Simulation summary

CsK3Ag2Bi2 (space group Pm)
functional: PET-OMat-S (machine-learned potential)
shear modulus (Hill average): 5.56 GPa
Young's modulus (Hill average): 14.69 GPa
highest zone-centre vibration of the computed cell: 154.0 cm⁻¹
energy of mixing from K2AgBi and Cs2AgBi in the Cmcm structure: 11.32 meV/atom
Poisson's ratio (Hill average): 0.321
longitudinal speed of sound in a polycrystal: 2.139 km/s

ordered CuIn$_{0.5}$Al$_{0.5}$O$_{2}$ (space group R$\bar{3}$m)
functional: PBEsol
shear modulus (Hill average): 48.64 GPa
Young's modulus (Hill average): 131.8 GPa
elastic constant C11: 199.3 GPa
elastic constant C12: 86.36 GPa
elastic constant C13: 111.4 GPa

Ba$_{2}$TiMnO$_{6}$ (space group P4/mmm)
functional: MACE-MPA-0 (machine-learned potential)
remark: not the ground state
shear modulus (Hill average): 93.74 GPa
Young's modulus (Hill average): 232.6 GPa
elastic constant C11: 283.0 GPa
elastic constant C12: 64.74 GPa
elastic constant C13: 100.7 GPa
elastic constant C33: 248.2 GPa

Cd8Se3STe4 (space group P3m1)
functional: Stillinger-Weber (force field)
shear modulus (Hill average): 24.80 GPa
Young's modulus (Hill average): 63.43 GPa
elastic constant C11: 81.13 GPa
elastic constant C12: 32.13 GPa
elastic constant C13: 28.99 GPa
elastic constant C33: 88.08 GPa

ordered Ba$_{0.5}$Sr$_{0.5}$Zr$_{0.5}$Ti$_{0.5}$O$_{3}$ (space group Pmmm)
functional: rigid-ion Morse (force field)
shear modulus (Hill average): 95.28 GPa
Young's modulus (Hill average): 241.3 GPa
highest zone-centre vibration of the computed cell: 900.8 cm⁻¹

ordered Sn$_{0.5}$Si$_{0.5}$ (space group F$\bar{4}$3m)
functional: PET-OMat-S (machine-learned potential)
shear modulus (Hill average): 36.19 GPa
Young's modulus (Hill average): 88.17 GPa
energy of mixing from Si and Sn in the Fd-3m structure: 150.9 meV/atom
Poisson's ratio (Hill average): 0.218
longitudinal speed of sound in a polycrystal: 4.801 km/s
transverse speed of sound in a polycrystal: 2.883 km/s

ordered In$_{0.2}$Al$_{0.8}$P$_{0.5}$Sb$_{0.4}$As$_{0.1}$ (space group Cm)
functional: MACE-MPA-0 (machine-learned potential)
shear modulus (Hill average): 29.73 GPa
Young's modulus (Hill average): 77.82 GPa
highest zone-centre vibration of the computed cell: 408.5 cm⁻¹
energy of mixing from In2Al8P5Sb5 and In2Al8P5As5 in the Cm structure: 5.175 meV/atom
Poisson's ratio (Hill average): 0.309
Vickers hardness (empirical estimate): 4.489 GPa

ordered ScAs$_{0.25}$P$_{0.75}$ (space group Pm$\bar{3}$m)
functional: PET-OMat-S (machine-learned potential)
shear modulus (Hill average): 57.38 GPa
Young's modulus (Hill average): 142.7 GPa
highest zone-centre vibration of the computed cell: 290.0 cm⁻¹
energy of mixing from ScAs and ScP in the Fm-3m structure: 9.342 meV/atom
Poisson's ratio (Hill average): 0.243
longitudinal speed of sound in a polycrystal: 6.723 km/s